LDA run on stack of two identically oriented WS2 monolayers gliding from the AbA BcB to the AbA CaC arrangement, ε_biaxial = -4%, registry given bottom first, anions in caps (remark: the same calculation in r2SCAN+rVV10 missed its lab check) finished: FK-model width of a shear domain boundary = 4.68 nm